formula & symmetry & case & functional & remark & energy relative to the Pmma structure [meV/atom] \\
\hline
SiSn & P63mc, No. 186 & - & PBEsol & - & -171.6 \\
2H-silicon carbide & - & wurtzite input cell & AM05 & doubtful: it includes the strain energy of another functional's geometry & -725.9 \\